DFT results

Task: estimate the DFT (PBEsol) result for monoclinic potassium triselenide (K$_{2}$Se$_{3}$) (Cc, No. 9).
Answer: lattice constant a 7.471 Å, lattice constant b 10.49 Å and lattice constant c 7.451 Å

Q: What does PBE+D3(BJ) give for Br substituting for S (site 1 of 2) in Ga2SeS (P3m1) (1 in 8)?
A: The lattice constant a is 3.720 Å, the lattice constant c is 15.63 Å, the mean distance from the doped site to its 3 nearest neighbours is 2.720 Å and the change in volume per atom is 1.330 %.

Experiment gives unstrained WSe2 (hexagonal, P63/mmc) a = 3.29, c = 12.95 Å.
Task: estimate the PBE+D3(BJ) result for 2H-tungsten diselenide (P6$_{3}$/mmc, No. 194) (at a (0001) biaxial strain of +2.4%).
Answer: lattice constant a 3.356 Å and lattice constant c 12.69 Å

Task: estimate the DFT (PBEsol) result for Cl substituting for S (site 1 of 4) in CdZn2S2Te (P3m1) (1 in 12).
Answer: lattice constant a 4.084 Å, lattice constant c 20.10 Å, mean distance from the doped site to its 4 nearest neighbours 2.720 Å and change in volume per atom 2.261 %

Q: What does DFT (PBEsol) give for As on the Te site (next to 3 Sb) in a sheet of GeSb$_{2}$SeTe$_{3}$ (1 in every 12 substituted)?
A: The lattice constant a is 4.100 Å, the height between the outermost atoms is 10.78 Å, the mean distance from the doped site to its 3 nearest neighbours is 2.723 Å and the change in area per atom is -2.004 %.

Task: estimate the DFT (PBEsol) result for Zr substituting for Ti in TiCo (Pm-3m) (1 in 16).
Answer: lattice constant a 2.949 Å, mean distance from the doped site to its 8 nearest neighbours 2.633 Å and change in volume per atom 1.427 %

Q: What does DFT (PBE) give for Hf substituting for W in WGeSi (I4mm) (1 in 9)?
A: The lattice constant a is 3.303 Å, the lattice constant c is 8.151 Å, the mean distance from the doped site to its 10 nearest neighbours is 2.737 Å and the change in volume per atom is 1.798 %.

Task: estimate the DFT (PBEsol) result for orthorhombic Al$_{2}$PAs (Pmn2$_{1}$, No. 31).
Answer: lattice constant a 3.940 Å, lattice constant b 7.881 Å, lattice constant c 5.566 Å, density 3.071 g/cm³, mean distance to the nearest neighbour 2.389 Å and mean distance from Al to its 4 nearest neighbours 2.413 Å

Q: What does DFT (PBEsol) give for tetragonal Mn$_{2}$CoPd (P4/mmm, No. 123)?
A: The lattice constant a is 2.924 Å, the lattice constant c is 6.003 Å, the density is 8.907 g/cm³, the mean distance to the nearest neighbour is 2.519 Å and the shortest distance between two atoms is 2.480 Å.

Task: estimate the PBE+D3(BJ) result for Nb substituting for W (site 1 of 2) in W2MoReS8 (Pmm2) (1 in 4).
Answer: lattice constant a 3.160 Å, lattice constant b 12.09 Å, lattice constant c 5.443 Å, mean distance from the doped site to its 6 nearest neighbours 2.437 Å and change in volume per atom 0.759 %

Task: estimate the PBE+D3(BJ) result for V substituting for Mo in WMoSe4 (P-6m2) (under +2.4% of biaxial strain in the (0001) plane, 1 in 4).
Answer: lattice constant a 3.358 Å, lattice constant c 12.51 Å, mean distance from the doped site to its 6 nearest neighbours 2.492 Å and change in volume per atom -1.050 %

Task: estimate the DFT (PBE) result for Nb2WCN2 (Amm2).
Answer: lattice constant a 2.868 Å, lattice constant b 8.862 Å, lattice constant c 5.115 Å, density 10.47 g/cm³, mean distance to the nearest neighbour 2.210 Å and shortest distance between two atoms 2.187 Å

In experiments on SiC (α, P63mc), the density is 3220 kg/m³ (298 K).
Q: What does rev-vdW-DF2 give for hexagonal silicon carbide (SiC) (P$\bar{6}$m2, No. 187)?
A: The lattice constant a is 3.097 Å, the lattice constant c is 6.644 Å, the density is 2.412 g/cm³, the mean distance to the nearest neighbour is 1.788 Å and the mean spacing of the layers is 3.322 Å.

Task: estimate the DFT (PBE) result for As substituting for Ge (site 1 of 2) in SnSi4C3Ge2 (R3m) (1 in 8).
Answer: lattice constant a 3.503 Å, lattice constant c 44.34 Å, mean distance from the doped site to its 4 nearest neighbours 2.344 Å and change in volume per atom -0.252 %

Task: estimate the DFT (PBEsol) result for orthorhombic Mn$_{2}$CuSn (Ama2, No. 40).
Answer: lattice constant a 4.279 Å, lattice constant b 9.409 Å, lattice constant c 5.440 Å, density 8.861 g/cm³, mean distance to the nearest neighbour 2.539 Å and shortest distance between two atoms 2.451 Å

Task: estimate the PBE+D3(BJ) result for hexagonal WMoO$_{4}$ (P$\bar{6}$m2, No. 187).
Answer: lattice constant a 2.823 Å and lattice constant c 10.00 Å

Task: estimate the DFT (PBEsol) result for orthorhombic TaNbP$_{2}$ (Imm2, No. 44).
Answer: lattice constant a 3.307 Å, lattice constant b 3.321 Å, lattice constant c 11.29 Å, density 8.992 g/cm³, mean distance to the nearest neighbour 2.513 Å and shortest distance between two atoms 2.513 Å

Task: estimate the DFT (PBEsol) result for Hg4ZnSe5 (R3m).
Answer: lattice constant a 4.264 Å, lattice constant c 52.49 Å, density 7.612 g/cm³, mean distance to the nearest neighbour 2.589 Å and shortest distance between two atoms 2.439 Å

In the lab, CdS (F-43m) shows a = 5.825 Å (cubic, 300 K) and a density of 4.82 g/cm³ (cubic).
Q: What does DFT (PBE) give for zinc-blende CdS (F-43m)?
A: The lattice constant a is 5.932 Å, the density is 4.597 g/cm³, the mean distance to the nearest neighbour is 2.569 Å and the shortest distance between two atoms is 2.569 Å.

Task: estimate the DFT (PBE) result for O on the N site (next to 3 Nb, 2 Ta and 1 Zr) in orthorhombic ZrTa$_{2}$Nb$_{3}$N$_{6}$ (Amm2, No. 38) (dopant: O, 8.33%).
Answer: lattice constant a 5.602 Å, lattice constant b 3.007 Å, lattice constant c 15.63 Å, mean distance from the doped site to its 6 nearest neighbours 2.274 Å and change in volume per atom 0.381 %

Task: estimate the r2SCAN meta-GGA result for LaY (R3m).
Answer: lattice constant a 3.701 Å and lattice constant c 53.33 Å

Q: What does DFT (PBEsol) give for orthorhombic lithium orthozirconate (Li$_{4}$ZrO$_{4}$) (Cmcm, No. 63)?
A: The lattice constant a is 8.166 Å, the lattice constant b is 7.315 Å and the lattice constant c is 6.381 Å.

Task: estimate the DFT (PBEsol) result for Hg on the In site (site 2 of 2) in trigonal In$_{2}$GaSb$_{3}$ (P3m1, No. 156) (1 in every 8 substituted).
Answer: lattice constant a 4.494 Å, lattice constant c 11.12 Å, mean distance from the doped site to its 4 nearest neighbours 2.760 Å and change in volume per atom -0.624 %

Q: What does PBE+D3(BJ) give for Nb on the Zr site in trigonal ZrPtS$_{4}$ (P3m1, No. 156) (1 in every 4 substituted)?
A: The lattice constant a is 3.548 Å, the lattice constant c is 10.95 Å, the mean distance from the doped site to its 6 nearest neighbours is 2.483 Å and the change in volume per atom is -2.318 %.